{"formula": "Na_i near the a-Al2O3/a-InGaZnO4 interface", "case": "1.6 Å into the amorphous InGaZnO4 from interface 1, bonded to 4 O at charge +1", "xc": "DFT-r2SCAN", "remark": "one site in one model; shallow levels aren't counted", "charge state stable throughout the band gap of amorphous InGaZnO4 [e]": 1}